First-principles data

formula & functional & specific interfacial energy [J/m2] \\
\hline
Pd3Pb on SiGe(001) & r²SCAN & -0.20 \\
YSb on 4H-SiC(0001) & r²SCAN & 1.70 \\
Si(111)/La5Si3 interface, with interfacial O & r²SCAN & -1.60 \\
β-Ga2O3(-201)/YB2 interface & r²SCAN & -3.21 \\
Ag on AlSb(001) & r²SCAN & 0.70 \\
4H-SiC(0001)/HfRh interface & r²SCAN & 1.36 \\
β-Ga2O3(001)/YGa interface & r²SCAN & -2.61 \\
AlN(10-10)/Ta3B4 interface & r²SCAN & 2.76 \\
Si(110)/V2H interface & r²SCAN & 0.64 \\
Zn on Si(001) & r²SCAN & 0.85 \\
GaAs(110)/ZrIr3 interface & r²SCAN & 0.41 \\
ZnO(0001)/NbC interface & r²SCAN & -1.41 \\
6H-SiC(000-1)/TaB2 interface & r²SCAN & 1.39 \\
AlGaN2(10-10)/Sc interface & r²SCAN & -4.48 \\
Ti5Si3 on Si(001), with segregated Te & r²SCAN & 1.03 \\
Si(110)/PdSi interface, with interfacial F & r²SCAN & -0.07 \\
4H-SiC(000-1)/YZn interface & r²SCAN & 1.21 \\
H-terminated diamond(001)/TiNi interface & r²SCAN & 2.40 \\
AlGaAs2(110)/Ta2AlC interface & r²SCAN & 0.62 \\
Ge(001)/ZrZn interface & r²SCAN & 0.10 \\
6H-SiC(0001)/PdSb2 interface & r²SCAN & 1.89 \\
GaN(0001)/NbIr3 interface & r²SCAN & 1.68 \\
V2Ga5 on AlP(001) & r²SCAN & 1.08 \\
Ir on GaSb(110) & r²SCAN & 0.80 \\